compound	space group	functional	result
manganese cobalt tin arsenide (Mn₃Co₆Sn₂As)	Cmmm	DFT (r2SCAN)	magnetic moment 1.34 μB per atom
Hf-Zr-Co compound Hf₆Zr₂Co	Amm2	DFT (r2SCAN)	density 11.32 g/cm³; energy above competing phases 142 meV/atom; cohesive energy 5.99 eV/atom; states at Fermi level 1.06 per eV per atom
Pa-Al compound PaAl₃	P6₃/mmc	DFT (r2SCAN)	formation energy -0.28 eV per atom
yttrium titanium sulfide (YTiS₃)	Pnma	r2SCAN+rVV10	density 3.95 g/cm³; energy above competing phases 37 meV/atom; cohesive energy 5.71 eV/atom; states at Fermi level 0.15 per eV per atom
cesium mercury iodide (CsHgI₃)	P2₁/c	r2SCAN+rVV10	bulk modulus 11 GPa
scandium manganese silicide (ScMn₂Si₂)	I4/mmm	DFT (r2SCAN)	formation energy -0.58 eV per atom
HgAg₂SF₂	Cmcm	DFT (r2SCAN)	density 7.07 g/cm³; energy above competing phases 34 meV/atom; cohesive energy 2.69 eV/atom
cesium hafnium telluride (Cs₂HfTe₃)	Cmcm	hybrid DFT (HSE06)	calculated least direct gap 1.60 eV
AuAlS2	I-42d	hybrid DFT (HSE06)	calculated least direct gap 1.91 eV; density 5.72 g/cm³
RaLaCuSe3	Cmcm	DFT (r2SCAN)	calculated least direct gap 1.71 eV
rubidium neodymium sulfide (RbNdS₂)	R3̄m	DFT (PBE)	density 4.09 g/cm³; energy above competing phases -158 meV/atom
Mn₃SiO₈	Cmmm	DFT (r2SCAN)	largest atomic moment 2.45 μB; lead of parallel spins over the best other order -37 meV per magnetic atom